DFT results

Q: What does r²SCAN give for Cu₃Ge (Cmcm)?
A: The formation energy is 0.02 eV per atom.

Task: estimate the r²SCAN+rVV10 result for SnNb₃CsSb₂ (C2/m).
Answer: formation energy -0.41 eV per atom

Q: What does r²SCAN give for the neutral N vacancy (VN) in PaCa₂N₃ (C2/c) (nitrogen-rich environment)?
A: The formation energy is 4.33 eV.

Task: estimate the r²SCAN result for IrY₃O (Cmcm).
Answer: shear modulus 41 GPa and Young's modulus 108 GPa